First-principles data

Co-site Ni at the Σ11 symmetric tilt grain boundary with (113) boundary plane and [1-10] tilt axis in fluorite CoSi2, one solute atom per 0.94 nm² by RPBE (remark: not checked against measurements) -> minimum segregation energy over all sites, relative to a substitutional site in bulk CoSi2 (negative if bound) 0.09 eV